Simulation summary

* bare Si(001)-(2×1) surface, biaxial strain −3.0%, reaction Ge2H6(g) → GeH3* + GeH3* (dissociative adsorption; the two halves go to facing atoms of two dimer rows) at whichever two nearby dimer atoms give the lowest path (bare Si and bare Si), 2.22 nm² cell: RPBE//r²SCAN+rVV10 (remark: r2SCAN+rVV10 missed its lab check on barriers; a state with two lone dangling bonds may have a lower, spin-polarized form) activation barrier from the adsorbed state 0.85 eV, E_TS relative to separated reactants 0.89 eV, reverse barrier 1.86 eV, overall activation energy, largest rise from any state to a later one 0.89 eV
* hydroxylated α-cristobalite SiO₂(101) with 4.9 single silanols per nm², reaction O-HfCl3* + iPrOH → O-HfCl2(OiPr)* + HCl (co-reactant's ligand exchange; following O-H* + HfCl4 → O-HfCl3* + HCl; the grafted Hf is bonded to one O and one OH of the surface), 1.63 nm² cell: HSE06-D3(BJ)//r²SCAN+rVV10 (remark: r2SCAN+rVV10 missed its lab check on barriers) activation barrier from the adsorbed state 0.98 eV, E_TS relative to separated reactants -0.20 eV, barrier for the back reaction of the adsorbed products 0.08 eV, max(E_j − E_i) over all states i and later states j of the reaction path, including the desorbed state 1.23 eV